amorphous InGaZnO4 with a low mass density of 4.75 g cm⁻³, Ga atom (neighbours O at 1.83, 1.85, 1.85 and 1.85 Å; nearest metal Zn at 2.89 Å), defect-free, quenched sample 2 | r2SCAN ΔSCF (remark: not checked against measurements; a learned potential made the glass) | XPS chemical shift ΔE_b of the Ga 2p level relative to its mean in the defect-free film -0.14 eV
CuAu-I ordered In0.5Ga0.5As, Cu on the Ga site (Cu_Ga), In and Ga in alternate (001) planes (the real alloy is mostly random), charge -2, atom: Ga with 4 As at 2.43 to 2.50 Å, 4.1 Å from the defect | HSE06 ΔSCF on r2SCAN geometries (remark: such values missed their lab check, which had only other elements; one k-point can split like atoms by about 0.3 eV) | Ga 2p BE shift vs. pristine crystal -0.55 eV
amorphous Ga2O3, Ga atom (neighbours O at 1.89, 1.89, 1.98 and 2.09 Å; H at 1.60 Å; nearest metal Ga at 2.85 Å; 1.6 Å from the defect) at an O vacancy holding one H (charge -1; as H on metal; the missing O was bonded to 3 Ga; nearest metals Ga at 1.7 Å, Ga at 1.8 Å, Ga at 2.5 Å, Ga at 3.0 Å and Ga at 3.7 Å) | HSE06 ΔSCF on r2SCAN geometries (remark: not checked against measurements; a learned potential made the glass; metals trap two of the electrons, and in HSE06 such forms are almost never as stable as charge +1; without the cell's charged background, about 0.2 eV higher per unit of positive charge) | XPS chemical shift ΔE_b of the Ga 2p level relative to its mean in the defect-free film -0.16 eV
amorphous phase of In-Ga-Zn-O with 2:1:1 cation stoichiometry, Ga atom (with a share of the trapped electrons; neighbours O at 1.84, 1.98 and 2.01 Å; nearest metal Zn at 2.45 Å; 1.68 Å from the defect) at an O vacancy (charge 0; the missing O was bonded to 1 In, 1 Ga and 1 Zn; nearest metals Zn at 1.5 Å, Ga at 1.7 Å, In at 2.1 Å, Ga at 2.9 Å and Zn at 3.5 Å) | HSE06 ΔSCF on r2SCAN geometries (remark: not checked against measurements; a learned potential made the glass) | XPS chemical shift ΔE_b of the Ga 2p level relative to its mean in the defect-free film -0.21 eV
a-InGaO (In:Ga = 3:1), Ga atom (neighbours O at 1.81, 1.84 and 1.85 Å; H at 1.58 Å; nearest metal In at 3.01 Å; 1.58 Å from the defect) at an O vacancy holding two H (charge +2; as one H on metal and a hydroxyl; the missing O was bonded to 1 In and 2 Ga; nearest metals Ga at 1.7 Å, Ga at 2.2 Å, In at 2.4 Å, In at 3.2 Å and Ga at 3.4 Å) | r2SCAN ΔSCF (remark: not checked against measurements; a learned potential made the glass; includes a lasting rearrangement of the glass; without the cell's charged background, about 0.2 eV higher per unit of positive charge) | XPS chemical shift ΔE_b of the Ga 2p level relative to its mean in the defect-free film 0.24 eV
amorphous In-Ga-Zn oxide (In:Ga:Zn = 1:1:2), Ga atom (with a share of the trapped electrons; neighbours O at 1.88, 1.90 and 1.91 Å; nearest metal Zn at 2.68 Å; 1.43 Å from the defect) at an O vacancy (charge 0; the missing O was bonded to 1 Ga and 3 Zn; nearest metals Ga at 1.4 Å, Zn at 1.7 Å, Zn at 2.0 Å, Zn at 2.2 Å and In at 2.9 Å) | r2SCAN ΔSCF (remark: not checked against measurements; a learned potential made the glass) | XPS chemical shift ΔE_b of the Ga 2p level relative to its mean in the defect-free film -0.53 eV
polar-oriented Al0.25Ga0.75N with SiO2 overlayers, Ga atom (bonded to 1 O at 1.83 Å and 3 N at 1.99 to 2.01 Å; 0.5 Å into the Al0.25Ga0.75N from the interface at the metal face (0001) of Al0.25Ga0.75N) in a stack | PBEsol ΔSCF on HSE06 geometries (remark: atoms' shifts narrowly missed their lab check; one small model of the interface) | Ga 2p chemical shift from the average binding energy in the bulk-like region of the Al0.25Ga0.75N 0.21 eV | initial-state Ga 2p binding-energy shift with respect to the average line position in the Al0.25Ga0.75N interior -0.16 eV | final-state part of the Ga 2p CLS (vs. Al0.25Ga0.75N interior mean) 0.37 eV
polar-oriented GaN with SiO2 overlayers, Ga atom (bonded to 3 N at 1.85 to 1.87 Å; 2.3 Å from the defect's centre; 1.2 Å into the GaN from the interface at the Ga face (0001) of GaN) at a Ga dangling bond (backed by three N) with added H (charge +2; 1.1 Å into the amorphous SiO2 from the interface at the Ga face (0001) of GaN) in a stack | HSE06 ΔSCF (remark: atoms' shifts narrowly missed their lab check; one small model of the interface; the passivant doesn't stay bonded at the defect; a bond of the stack has broken; the defect has rebonded away from its first site) | Ga 2p binding energy minus its average over interior sites of the GaN without the defect 1.68 eV
amorphous phase of In-Ga-Zn-O with 3:1:2 cation stoichiometry, Ga atom (neighbours O at 1.85, 1.91, 1.96, 1.98 and 2.00 Å; nearest metal Zn at 2.95 Å; 2.64 Å from the defect) at interstitial H (charge +1; as a hydroxyl; nearest metals Zn at 2.4 Å, In at 2.5 Å, Ga at 2.6 Å, Ga at 2.9 Å and In at 2.9 Å) | r2SCAN ΔSCF (remark: not checked against measurements; a learned potential made the glass; includes a lasting rearrangement of the glass; without the cell's charged background, about 0.2 eV higher per unit of positive charge) | XPS chemical shift ΔE_b of the Ga 2p level relative to its mean in the defect-free film -0.48 eV
wurtzite GaN (space group P63mc), P on N's site next to interstitial N, charge -1, atom: Ga with 3 N at 1.93 to 1.96 Å and 1 P at 2.14 Å, 2.1 Å from the defect | HSE06 ΔSCF on r2SCAN geometries (remark: such values missed their lab check, which had only other elements) | Ga 2p BE shift vs. pristine crystal -0.76 eV
amorphous phase of In-Ga-Zn-O with 1:3:2 cation stoichiometry, Ga atom (with a share of the trapped electrons; neighbours O at 1.90, 1.91 and 1.96 Å; nearest metal Zn at 2.43 Å; 1.75 Å from the defect) at an O vacancy holding one H (charge -1; as H on metal; the missing O was bonded to 2 Ga and 1 Zn; nearest metals Zn at 1.2 Å, Ga at 1.8 Å, Ga at 2.2 Å, Zn at 3.1 Å and Zn at 3.6 Å) | LAK ΔSCF on r2SCAN geometries (remark: not checked against measurements; a learned potential made the glass; metals trap two of the electrons, and in HSE06 such forms are almost never as stable as charge +1; includes a lasting rearrangement of the glass; without the cell's charged background, about 0.2 eV higher per unit of positive charge) | XPS chemical shift ΔE_b of the Ga 2p level relative to its mean in the defect-free film -0.45 eV
a-GaZnO (Ga:Zn = 1:2), Ga atom (neighbours O at 1.85, 1.86, 1.86 and 1.90 Å; nearest metal Ga at 2.93 Å; 2.84 Å from the defect) at interstitial H (charge +1; as a hydroxyl; nearest metals Zn at 2.5 Å, Zn at 2.7 Å, Zn at 2.8 Å, Ga at 2.8 Å and Ga at 3.1 Å) | HSE06 ΔSCF on r2SCAN geometries (remark: not checked against measurements; a learned potential made the glass; includes a lasting rearrangement of the glass; without the cell's charged background, about 0.2 eV higher per unit of positive charge) | XPS chemical shift ΔE_b of the Ga 2p level relative to its mean in the defect-free film -0.05 eV